First-principles data

formula  system  functional  remark  result
aniline adsorbed on GaN(0001), with three Cl for every four top Ga atoms  not dissociated, surface concentration 0.95E14 cm-2  RPBE-D3//r2SCAN+rVV10  not checked against measurements; the slab has an unscreened polarization field; a bond of the surface opens  adsorption energy, defined as E(adsorbate/surface) − E(surface) − E(free adsorbate) -0.55 eV
amorphous 3:2:1 indium-gallium-zinc oxide  O atom (bonded to 1 Ga and 2 Zn; 2.97 Å from the defect) at an O vacancy (charge 0; the missing O was bonded to 1 Ga and 3 Zn; nearest metals Zn at 1.6 Å, Ga at 1.7 Å, Zn at 2.3 Å, Zn at 2.5 Å and In at 3.2 Å)  HSE06 on r2SCAN geometries  such values missed their lab check; a learned potential made the glass  ¹⁷O quadrupolar coupling constant C_Q 4.76 MHz
otherwise pristine GaP(001)-2×4 in the mixed-dimer model  reaction C2H5* → C2H5(g) (desorption of a radical) at a surface Ga atom, next to an unterminated P atom, 2.36 nm² supercell  rev-vdW-DF2//r2SCAN+rVV10  not checked against measurements  ΔE_des 1.25 eV
extra Sc atom in amorphous sp²-bonded BN  charge state +2, ground-state site in each structural model, averaged over models  DFT (r2SCAN)  this method missed its lab check; the glass is a bond-switching model; charge or spin leaves the guest in some cells; the guest binds to a flaw of the glass in some cells  dNN of Sc 2.15 angstrom
NH₂OH + GeH₄ reaction yielding GeH₃(ONH₂) + H₂ in water  solutes in molecular (undissociated) form, 1 M in pure water, implicit solvation only  PBE0-D3(BJ)/SMD//B3LYP-D4  checked against only a few measurements  ΔG at 25 °C 15.7 kJ mol⁻¹
bare MgO(100)  ordered monolayer of the phosphonic acid C8H19O3P (R-PO(OH)2 → RPO3H* + H*, R = octyl, H* on a surface anion), 3.25 molecules per nm², 2 per cell  BEEF-vdW on rev-vdW-DF2 geometries  this kind of calculation missed its lab check; such changes were mostly too negative  surface-dipole contribution to the work function change on coating (vacuum-level step, no band bending) 1.07 eV
monoclinic HfO₂  tin-for-hafnium substitution adjacent to a niobium-for-hafnium substitution, q = 0, S = 1/2, approximately C1 symmetry  hybrid DFT (HSE06)  -  net unpaired spin on all hafnium atoms combined 0.03 electrons; net unpaired spin on all niobium atoms combined 0.76 electrons; net unpaired spin on all oxygen atoms combined 0.19 electrons; net unpaired spin on all tin atoms combined 0.02 electrons
gas-phase dissociative ionization e⁻ + Si(nBu)F3 → SiF3 + nBu⁺ (rearranged) + 2 e⁻  -  CCSD(T)//ωB97X-D3(BJ)  not checked against measurements  minimum energy thermochemically required for the reaction at 0 K 11.38 eV
aqueous reaction of H₃PO₄ with Si(NH₂)₂(OH)–NHSiH₃ (a molecular model of silicon nitride) to cleave the Si–N linkage  explicit solvation by 3 further H2O, 1 mol/L etchant, second pathway other than the lowest identified, proceeding associatively  ωB97M-V/C-PCM//B3LYP-D4  this method missed its lab check; ωB97M-V's Si-N barriers are far below those from measured etch rates  ΔG‡ at 25 °C (maximum rise in G from the reactants or any prior minimum) 77.3 kJ mol⁻¹
N2H4 adsorbed on Ru(0001) precovered with 1.3 hfac per nm²  1.59 nm² cell, hfac: hexafluoroacetylacetonate  r2SCAN+rVV10//rev-vdW-DF2  the same calculation in rev-vdW-DF2 missed its lab check on clean surfaces; the clean surface's cell may differ in width  ΔE_ads relative to the clean surface (positive = weaker adsorption) -0.74 eV
hydroxylated α-cristobalite SiO₂(101) (single silanols, 4.9 OH/nm²)  band of the bend of OH bonded to Si (the lower in wavenumber of 2 such; one mode per cell) at the reacting site after the step Al-O-H* + Hf(NMe2)4 → Al-O-Hf(NMe2)3* + HNMe2 (earlier: AlMe3 monomer binds at O-H and loses Me as CH4, then H2O replaces the grafted group's Me with OH, releasing CH4 (twice)), cell covering 1.6 square nanometres  r2SCAN+rVV10  such values missed their lab check in r2SCAN+rVV10; the product may have lower forms  harmonic wavenumber 1117 cm-1; harmonic wavenumber with deuterium substituted for hydrogen 826 cm-1
amorphous InGaZnO₄ surface model (OH coverage = 6.9 nm⁻²)  band of the symmetric Al-C stretch of CH3 bonded to Al (mixed with the rock of CH3 bonded to Al; one mode per cell) at the reacting site after the step O-H* + AlMe3 → O-AlMe2* + CH4, cell covering 1.2 square nanometres  DFT (PBEsol)  such values missed their lab check in r2SCAN+rVV10; one small patch, and a learned potential made the glass; the product may have lower forms  harmonic wavenumber 573 cm-1